DFT results

Compound & Symmetry & Functional & Result \\
\hline
NaGaI2 & P4/mmm & r2SCAN + spin-orbit coupling & valence spin splitting 0.00 meV; valence spin splitting coefficient α 0.00 eV Å; conduction spin splitting 0.00 meV; conduction spin splitting coefficient α 0.00 eV Å \\
ScRhCl6 & C2 & r2SCAN + spin-orbit coupling & valence spin splitting 10 meV; conduction spin splitting 6 meV \\